{"compound": "BaCo2V2O8", "space_group": "I41/acd", "method": "r2SCAN+U", "rms displacement of Ba along c at 298 K [Å]": 0.102, "root-mean-square displacement of barium perpendicular to the c axis at 298 K [Å]": 0.086, "rms displacement of Co along c at 298 K [Å]": 0.071, "root-mean-square displacement of cobalt perpendicular to the c axis at 298 K [Å]": 0.079, "rms displacement of V along c at 298 K [Å]": 0.071, "root-mean-square displacement of vanadium perpendicular to the c axis at 298 K [Å]": 0.069}